Computed values

Calculations on orthorhombic TiSe$_2$ (titanium(IV) selenide) (Pbcn, #60) (-2.4% biaxial strain in the (001) plane, other dimensions held) with vdW-DF-C09 (remark: doubtful) yield a DOS within ~0.4 eV of E$_F$ of 0.403 states/eV per atom.